We ran LDA on GeSi4C5 (P3m1) (at the lattice parameters of SnSi4C5) and found that its computed band-gap energy is 1.7 eV.

When GeC (P3m1) (external pressure of 2 GPa) is calculated with GFN1-xTB (tight binding), the volume per atom is 12 A^3/atom.

When YGaCO (P63mc) is calculated with AM05, the computed minimum direct band gap is 2.617 eV.

We ran HSE06 on 15R-ZnS (R3m) (-1.5% uniaxial strain along [0001]) and found that its length of lattice vector a is 3.855 Å, its lattice parameter c is 46.34 Å, its theoretical density is 4.069 g/cm^3, its mean nearest-neighbour distance is 2.340 Å, its shortest Zn nearest-neighbour distance is 2.338 Å and its maximum distance from Zn to its first-shell neighbors is 2.349 Å. When unstrained ZnS (15R, R3m) is measured, a = 3.82, c = 46.8 Å (hexagonal axes). When unstrained ZnS (phase not stated) is measured, the density is 4.09 g/cm³ (298 K, CVD).

We ran HSE06 on CsMnFeO6 (P-31m) (at the lattice parameters of CsMnOsO6) and found that its largest local magnetic moment (spin contribution) is 2.828 μ_B.

When KGaS2 (I-42d) is calculated with PBEsol, the hole conductivity effective mass (directional harmonic mean) is 0.735 m0, the Voigt–Reuss–Hill shear modulus is 10.91 GPa, the VRH Young's modulus is 29.43 GPa, the elastic constant C11 is 79.28 GPa and the elastic constant C12 is 28.71 GPa.

We ran rVV10 on Cr2Ga2Se5 (P-3m1) and found that its volume per atom is 23 A^3/atom.

When HfPdAuAl (F-43m) is calculated with HSE06, the computed band-gap energy is 0.0 eV.

When TiRh (P4/mmm) (-3% strain applied along the [001] axis) is calculated with PBEsol (remark: doubtful: the average over energy may be far from the value at the Fermi level itself, and can even change the other way), the electronic DOS in a window of about ±0.2 eV centered on the Fermi energy is 1.304 states/eV per atom.

We ran r²SCAN on PbGeS2 (P4/mmm) and found that its computed band-gap energy is 0.0 eV.

We ran r²SCAN on RbB2VO6 (Pmn21) and found that its magnetic moment is 0.0 μB/atom.

We ran SevenNet-0 (machine-learned potential) on Zr2BiN (P63/mmc) (remark: doubtful: it relaxed to a cell whose proportions differ from the given one's by over 8%) and found that its Voigt–Reuss–Hill shear modulus is 32.66 GPa, its VRH Young's modulus is 90.30 GPa, its elastic constant C11 is 192.6 GPa, its elastic constant C12 is 107.8 GPa, its elastic constant C13 is 111.3 GPa and its elastic constant C33 is 132.1 GPa.